DFT results

| Formula | Space group | Case | Theory | Remark | Result |
|---|---|---|---|---|---|
| titanium niobium germanide TiNbGe | No. 189 | - | HSE06 hybrid DFT | - | average DOS within approximately ±0.4 eV of the Fermi level 0.535 states/eV per atom |
| yttrium vanadium germanide YVGe | No. 129 | (001) surface plane, film thickness 7.6 Å | r2SCAN+D3(BJ) | - | vacuum work function 2.55 eV |
| intermetallic Mn$_{2}$Ga$_{2}$Sn | - | thin (0001)-oriented layer, approximately 15 Å thick, indexed in the ordered unit cell, with Pb on the outermost Ga sites | rev-vdW-DF2 | - | vacuum work function 4.25 eV |
| AlBN$_{2}$ | No. 156 | - | DFT (PBEsol) | - | cell parameter a 2.851 Å; cell length c 4.665 Å; calculated density 3.327 g/cm^3; ⟨d$_{NN}$⟩ 1.641 Å; average nearest-neighbor distance around Al (CN = 4) 1.823 Å |
| titanium platinum nickel germanide Ti$_{2}$PtNiGe$_{2}$ | No. 6 | neutral vacancy on the Ti sublattice (V$_{\mathrm{Ti}}$) (site 8 of 8), pure-element reservoirs, 48-atom supercell | PET-OMAD-S (machine-learned potential) | - | E$_{f}$ 3.82 eV |
| YBCO-124 (Ba2YCu4O8) | - | Li substituting for Cu (site 1 of 2), 12.5% Li | r2SCAN+SOC | - | average DOS within approximately ±0.4 eV of the Fermi level 0.266 states/eV per atom |
| Y2Ir3PtSi4 | P-4m2 | neutral Y vacancy, 30-atom cell | HSE06 hybrid DFT | - | average DOS within approximately ±0.4 eV of the Fermi level 0.387 states/eV per atom |
| La6RhSn2 | P-62m | (10-10) surface, 7.3 Å film | HSE06 hybrid DFT | doubtful: it includes the strain energy of another functional's geometry | specific surface energy 0.85 J/m2 |